Calculated properties

Calculations on Ti2Si3C5 (space group P3m1) with r2SCAN meta-GGA (remark: doubtful) yield a hole mass (harmonic mean over directions) of 0.899 m_e.
With r2SCAN meta-GGA, we obtain for Mo4SeTe7 (space group P3m1) (biaxially strained by +1.5% in the (0001) plane) (remark: doubtful: the gap is so narrow that the bands may be inverted) a hole mass (harmonic mean over directions) of 1.152 m_e.
With DFT (PBE), we obtain for AlB4N5 (space group R3m) (biaxially strained by +1% in the (10-10) plane) a hole mass (harmonic mean over directions) of 0.985 m_e.
With r2SCAN+D3(BJ), we obtain for Al2Ga4P3As3 (space group P3m1) a hole mass (harmonic mean over directions) of 0.262 m_e.
With rev-vdW-DF2, we obtain for AlBN2 (space group Cm) (remark: doubtful) a hole mass (harmonic mean over directions) of 1.121 m_e.
With rev-vdW-DF2, we obtain for SnGeO2 (space group Cmc21) a hole mass (harmonic mean over directions) of 1.008 m_e.
With rev-vdW-DF2, we obtain for h-BN (space group P63/mmc) (-0.8% uniaxial strain along [1-100]) (remark: doubtful) a hole mass (harmonic mean over directions) of 0.964 m_e.
Calculations on SnSi4Ge5 (space group Cm) (+1.6% strain applied along the [001] axis) with PBE+rVV10L (remark: doubtful: the gap is so narrow that the bands may be inverted) yield a hole mass (harmonic mean over directions) of 0.108 m_e.
Calculations on AlZnScO4 (space group R3m) with AM05 yield a hole mass (harmonic mean over directions) of 1.086 m_e.
With r2SCAN meta-GGA, we obtain for Al2Se3 (space group Cc) a hole mass (harmonic mean over directions) of 1.084 m_e.
Calculations on NbYO4 (space group P21/c) with DFT (PBE) (remark: doubtful: the differences between the cells may be largely numerical noise or rounding) yield a hole mass (harmonic mean over directions) of 4.787 m_e.
With revTPSS, we obtain for Ti2MgBaO6 (space group Pmm2) (remark: doubtful) a hole mass (harmonic mean over directions) of 1.553 m_e.
Calculations on Ta2O5 (space group Pmmn) (+1.5% strain applied along the [010] axis) with DFT (PBE) (remark: doubtful: the cell may not be fully relaxed) yield a hole mass (harmonic mean over directions) of 2.263 m_e and a uniaxial stress, positive in tension of 3.268 GPa.
Calculations on Mg2HfGeO6 (space group R3) with r2SCAN meta-GGA (remark: doubtful) yield a hole mass (harmonic mean over directions) of 4.999 m_e.
Calculations on Al2SeS (space group R3m) with DFT-LDA yield a hole mass (harmonic mean over directions) of 0.446 m_e, a shear modulus (Hill average) of 21.97 GPa, a Young's modulus (Hill average) of 54.77 GPa, an elastic constant C11 of 108.3 GPa and an elastic constant C12 of 28.61 GPa.
Calculations on ScAlN2 (space group R-3m) with DFT (PBE) yield a hole mass (harmonic mean over directions) of 0.446 m_e.